DFT results

rhombohedral Zn$_{3}$Hg$_{2}$Te$_{5}$ (R3m, no. 160), (11$\bar{2}$0) face, t$_{film}$ = 8.8 Å
functional: hybrid DFT (HSE06)
γ$_{surf}$: 0.17 J/m²